{"compound": "Ga3GeSr2Zn4", "space_group": "C222", "system": "neutral zinc antisite on the gallium site (Zn(Ga)) (5-fold site), 30-atom supercell", "method": "mBEEF", "electronic density of states near the Fermi level (within about 0.4 eV) [states/eV per atom]": 0.365}